Within LAK on r2SCAN geometries, a Ga atom (bonded to 4 O at 1.81 to 1.92 Å) in low-density amorphous structure of InGaZnO4 at 5.24 grams per cubic centimetre (quenched structure 3, no defects) (remark: such values missed their lab check; a learned potential made the glass) is found to have a quadrupole coupling C_Q of ⁷¹Ga of 25.8 MHz.